Simulation summary

Formula	Space group	Functional	Unit-cell edge length a [angstrom]	Cell length c [angstrom]	ρ<sub>calc</sub> [g/cc]	Mean nearest-neighbor separation [angstrom]	min. internuclear distance [angstrom]
rhombohedral TaZrC<sub>2</sub>	R-3m	DFT-PBEsol	3.208	15.80	10.48	2.252	2.232